Computed values

crystal; space group; system; theory; result
orthorhombic SrH2O2; Pnma, orthorhombic; -; evGW@r²SCAN; "computed widest gap near the Fermi level 7.457 eV; computed gap between filled and empty levels 7.457 eV"
tetragonal CoAu2Zn5; I4/mmm, tetragonal; -; PET-OMat-S (machine-learned potential); lowest optical phonon at the zone centre (negative if imaginary) 53.34 cm⁻¹
tetragonal Ti5WCo4; P4/mmm, tetragonal; -; DFT (r2SCAN); density of states within about 0.2 eV of the Fermi level 0.971 states/eV per atom
trigonal Li2TeF6 (10-11) surface; P-31m, trigonal; film thickness 9.6 Å; DFT (PBEsol); surface energy 0.3 J/m2
orthorhombic In5Al; Cmmm, orthorhombic; neutral vacant aluminum site (Va_Al), aluminum-rich, 36 atoms/cell; PET-MAD-S 1.6 (machine-learned potential); defect formation energy -0.4 eV
cubic MgLaRh4; F-43m, cubic; -; HSE03; density of states within about 0.4 eV of the Fermi level 0.726 states/eV per atom
rhombohedral HfNb3O6; R-3, rhombohedral; arsenic dopant on an oxygen site (As_O) (3-fold site), 1-in-24 replacement; N12; "net spin moment of the cell 0.994 μB; largest spin moment on one atom 0.214 μB"
V2Se3; C2/m; neutral Se vacancy (site 1 of 3), 30-atom cell; rVV10; "density of states within about 0.4 eV of the Fermi level 0.610 states/eV per atom; spin polarisation near the Fermi level 1.29 %; net spin moment of the cell 0.118 μB; largest spin moment on one atom 0.523 μB"